- amorphous In-Ga-Zn-O (In:Ga:Zn = 1:4:1), O atom (bonded to 2 Ga and 2 Zn; 3.49 Å from the defect) at an O vacancy with one H 3.1 Å away (charge -1; as H on metal; the missing O was bonded to 3 Ga; the metals nearest to the vacant site are Ga at 1.6 Å, Ga at 2.3 Å, Ga at 2.6 Å, Ga at 3.0 Å and Zn at 3.2 Å): HSE06 on r²SCAN geometries (remark: such values missed their lab check; a learned potential made the glass; it may ionize in a larger cell; metals trap two of the electrons, and in HSE06 such forms are almost never as stable as charge +1; includes a lasting rearrangement of the glass) ¹⁷O QCC (C_Q) 2.75 MHz